First-principles data

1. CrBa₂O₄ [I4/mmm]: PBEsol+DMFT largest persistent d-electron local moment in the paramagnet 1.867 μB, maximum short-time (τ = 0) d-shell moment 2.319 μB, mass enhancement m*/m 3.574